Simulation summary

Ba2Th2ScSb3S2 (#139)
functional: r²SCAN+rVV10
E_form: -1.59 eV per atom

Ca2Sm3Pt3 (P63/mcm), (10-12) surface
functional: r²SCAN
work function: 2.88 eV

BaSrSiO4 (#19)
functional: r²SCAN
crystal density: 5.08 g/cm³
E_hull (compound itself excluded from the hull): -15 meV per atom
E_coh per atom: 6.13 eV per atom

Hf-Pd compound HfPd3 (#194), (10-10) face
functional: r²SCAN
work function: 4.81 eV

ordered Hg0.5Zn0.5SnP2 (#82)
functional: the study of doping limits (r²SCAN, against HSE06's band edges)
Fermi-level limit for hole doping, measured upward from the top of the valence band: 0.39 eV
E_CBM − E_pin for n-type doping: -0.24 eV

cesium sodium yttrium bromide (Cs2NaYBr6) (#14)
functional: r²SCAN
E_form: -2.11 eV per atom

(001) Pa3GeSe2 surface (#71)
functional: r²SCAN+D4
E_surf: 1.16 J/m2

La-Y-Ir-Ga compound La3Y3IrGa2 (#189), (10-10) face
functional: GGA-PBEsol
E_surf: 1.05 J/m2

Zn2GaSbN4 (#164)
functional: HSE
calculated band gap Eg: 1.12 eV

titanium zinc antimonide (Ti2ZnSb3) (#137)
functional: r²SCAN
crystal density: 7.19 g/cm³
E_hull (compound itself excluded from the hull): 42 meV per atom
E_coh per atom: 3.45 eV per atom
D(EF): 0.44 per eV per atom

Be2SeS (Pmn21)
functional: HSE06 with spin-orbit coupling where it matters, at 300 K
HSE06 hole DOS mass: 0.64 m₀

AcAu2 (P6/mmm)
functional: r²SCAN+rVV10
volume: 25.8 Å^3/atom